DFT results

Compound; Symmetry; Theory; V/N [Å3/atom]
Th₂Au₂Sn; #65; r2SCAN; 24.9
MnSiF₆; #163; r²SCAN+U; 11.3
K₂FeGeTe₄; #121; r2SCAN; 32.9
Co₂HfSi; #225; r²SCAN+rVV10; 12.9
BaAu₂SnSe₄; #23; r2SCAN; 29.8
ordered In₀.₇₅Ga₀.₂₅S; #11; r2SCAN; 24.2
Tl3VSe2S2; Fmm2; r²SCAN+rVV10; 27.7
ZnFeGaSe₄; #82; r2SCAN; 24.2